Calculated properties

Compound; Symmetry; System; Theory; Theoretical Eg (direct) [eV]
KAg2BiCl6; R-3; -; r2SCAN0; 5.544
AgGaSe2O8; C2/m; -3% biaxial strain in the (001) plane, other dimensions held; DFT (LDA); 1.459
HgMg4S5; I-4m2; -; DFT (r2SCAN); 2.358
In4AlN5; R3m; -; DFT (r2SCAN); 0.298